Simulation summary

Q: What does GGA-PBEsol give for a (001) film of MgZrSb (about 7 Å thick (on the ordered crystal's own axes), with Zn for the outermost Mg)?
A: The mean distance to the nearest neighbour is 2.922 Å, the height between the outermost atoms is 4.381 Å and the distance from a replaced site to the nearest atom of the rest of the film is 2.848 Å.